Sn2ZnAgCa [I-4m2] by r²SCAN → maximum ρλ over the transport axes 31.2 ×10⁻¹⁶ Ω m²
Sc3Ag2Zn3 [P-62m] by r²SCAN → maximum ρλ over the transport axes 26.0 ×10⁻¹⁶ Ω m²
Bi5Rh2 [C2/c] by r2SCAN+rVV10 → maximum ρλ over the transport axes 28.5 ×10⁻¹⁶ Ω m²
ZnPt3Ta2 [P4/mmm] by r²SCAN → maximum ρλ over the transport axes 13.1 ×10⁻¹⁶ Ω m²